* (010) orthorhombic CaYCuSe$_{3}$ surface (Cmcm, #63), Ca-terminated, with 2 Se beneath, from the bulk band edges: hybrid DFT (HSE06) IP 4.02 eV